Calculated properties

Crystal & Symmetry & System & Functional & Magnetic moment [μB per atom] \\
\hline
Mn$_{2}$Mo$_{3}$Pt$_{2}$Ni$_{3}$ & P4/mmm & biaxially strained by -1% in the (110) plane & BEEF-vdW & 0.78 \\